The (001) surface of stishovite (SiO2) (P42/mnm) (5.4 Å film) was studied in PW91, where its conduction band minimum below the vacuum level equals 3.3 eV. Measurements on SiO2 (phase not stated) find an electron affinity of 0.9 eV.
The (11-20) facet of GaAlNAs (#160) (5.3 Å thick film) was studied in PW91, where its conduction band minimum below the vacuum level equals 4.3 eV.
The (0 1 0) facet of Sc₂Sb₂SeTe₅ (#8) (8.0 Å thick film) was studied in PBE, where its conduction band minimum below the vacuum level equals 4.4 eV.
Within HSE06@PBE, the (11-20) surface of GaAlN2 (P3m1) (7.9 Å film) is found to have a conduction band minimum below the vacuum level of 3.1 eV.
The (11-20) facet of MgZnO₂ (#187) (7.0 Å thick film) was studied in PBEsol, where its conduction band minimum below the vacuum level equals 3.5 eV.
The (1 1 0) facet of sphalerite-type CdTe (14.0 Å thick film) was studied in PBE, where its conduction band minimum below the vacuum level equals 4.1 eV. In experiments on CdTe (zinc blende, F-43m), the electron affinity is 4.28 eV (300 K).
A nanosheet of WMoSe₂Te₂ (#31) (1-layer-thick film) was studied in PBE+D3(BJ) (remark: doubtful), where its conduction band minimum below the vacuum level equals 4.5 eV.
Within HSE06, the (11-20) surface of Al2PAs (R3m) (7.9 Å film) is found to have a conduction band minimum below the vacuum level of 4.1 eV.
Within PBE+D3(BJ), the (100) surface of NaAlSi (P4/nmm) (4.1 Å film) is found to have a conduction band minimum below the vacuum level of 3.0 eV.
Within HSE06@PBE, a sheet of InGaS2 (R3m) (2 layers) (remark: doubtful) is found to have a conduction band minimum below the vacuum level of 4.0 eV.
Within HSE06@PBE, a sheet of CdCl2 (R-3m) (1 layer) is found to have a conduction band minimum below the vacuum level of 3.7 eV.
The (0 1 0) facet of Al₅InP₆ (#8) (11.7 Å thick film) was studied in PBEsol, where its conduction band minimum below the vacuum level equals 4.5 eV.
Within rSCAN, a nanosheet of BN (#187) (N = 2 layers) (remark: doubtful) is found to have a conduction band minimum below the vacuum level of 1.2 eV. Experiment gives BN (cubic, F-43m) an electron affinity of -0.3 eV.
Within PBE, a nanosheet of Hf₂ZrS₅Se (#8) (1-layer-thick film) is found to have a conduction band minimum below the vacuum level of 5.3 eV.
The (0 1 0) facet of CSi₂N₄ (#11) (4.1 Å thick film) was studied in r²SCAN, where its conduction band minimum below the vacuum level equals 4.6 eV.
Within PBE, the (1 1 0) facet of SnS₂ (#122) (6.1 Å thick film) is found to have a conduction band minimum below the vacuum level of 5.3 eV. In experiments on SnS2 (P-3m1), the electron affinity is 4.16 eV (single crystal, 300 K, slight surface contamination, possible band bending, XPS and IPES).
The (11-20) facet of Ga₂PBi (#160) (8.4 Å thick film) was studied in PBEsol, where its conduction band minimum below the vacuum level equals 3.9 eV.
Within PBE, the (010) surface of AuAlS3 (Cc) (16.9 Å film) is found to have a conduction band minimum below the vacuum level of 5.7 eV.
The (100) surface of Cd2ZnSe3 (I-4m2) (6.4 Å film) was studied in HSE06@PBE, where its conduction band minimum below the vacuum level equals 3.9 eV.
Within PBEsol+D3(BJ), the (1 0 0) facet of ZnSiO₃ (#12) (5.9 Å thick film) is found to have a conduction band minimum below the vacuum level of 4.3 eV.
Within HSE06+D3(BJ), the (010) surface of BiSbSTe2 (Cm) (8.4 Å film) is found to have a conduction band minimum below the vacuum level of 4.0 eV.
The (0001) facet of α-Al₂O₃ (6.6 Å thick film) was studied in PBEsol+D3(BJ), where its conduction band minimum below the vacuum level equals 2.0 eV. Measurements on Al2O3 (phase not stated) find an electron affinity of 1.92 eV.
The (11-20) facet of LiNbO3-type ZnGeO₃ (10.1 Å thick film) was studied in PBEsol+D3, where its conduction band minimum below the vacuum level equals 5.9 eV.
Within LDA, a nanosheet of Al₂TeSe (#160) (N = 2 layers) (remark: doubtful) is found to have a conduction band minimum below the vacuum level of 4.0 eV.
A nanosheet of portlandite (CaH₂O₂) (1-layer-thick film) was studied in PBE+D3(BJ), where its conduction band minimum below the vacuum level equals 1.2 eV.
The (1 1 1) facet of vacancy-ordered double perovskite Cs₂TiCl₆ (11.8 Å thick film) was studied in PBEsol, where its conduction band minimum below the vacuum level equals 4.3 eV.
Within PBE+D4, a (010) surface slab of CdAs (approximately 8 Å thick, with Bi on the outermost As sites) is found to have a conduction band minimum below the vacuum level of 3.7 eV.
Within optB88-vdW, the (0 1 0) facet of GeSiO₄ (#65) (9.2 Å thick film) is found to have a conduction band minimum below the vacuum level of 5.8 eV.
Within HSE06@PBE, the (0 0 1) facet of monoclinic ZrO₂ (#14) (8.0 Å thick film) is found to have a conduction band minimum below the vacuum level of 2.5 eV. Measurements on ZrO2 (phase not stated) find an electron affinity of 2.07 eV.
A nanosheet of InGaSSe (#160) (N = 3 layers) was studied in r²SCAN+D4 (remark: doubtful), where its conduction band minimum below the vacuum level equals 3.9 eV.
Within HSE06, a nanosheet of Pt₃Te₂SSe₃ (remark: doubtful) is found to have a conduction band minimum below the vacuum level of 3.8 eV.
Within r²SCAN, the (0001) surface of corundum-type In2O3 (R-3c) (9.8 Å film) is found to have a conduction band minimum below the vacuum level of 4.9 eV. As measured, In2O3 (Ia-3) has an electron affinity of 4.5 eV.